- Na3Sr3Sb2Bi, (10-10) film, about 14 Å thick (on the ordered crystal's own axes), with Ba for the outermost Sr: r2SCAN electron affinity 1.7 eV
- TiNi2ZnAl4 in I4/mmm, Zr substituting for Ti, 1 in 4: r2SCAN unit-cell edge length a 3.934 Å, unit cell dimension c 14.22 Å, average distance from the dopant site to its 12 nearest neighbors 2.844 Å, atomic volume change ΔΩ/Ω<sub>0</sub> 1.650 %
- In<sub>3</sub>Ga<sub>3</sub>AsSb<sub>5</sub> in P3m1, neutral antisite indium on the gallium sublattice (In<sub>Ga</sub>) (site 3 of 3), 36-atom host supercell: B1WC (remark: doubtful) calculated largest E<sub>g</sub> near the Fermi energy 0.248 eV, calculated gap between the highest occupied and lowest unoccupied levels 0.248 eV
- AgGeTaO<sub>5</sub> in C2/c, magnesium incorporated on the silver sublattice (Mg<sub>Ag</sub>), 1-in-4 replacement: vdW-DF3-opt2 (remark: doubtful: it includes the strain energy of another functional's geometry) substitutional energy -3.0 eV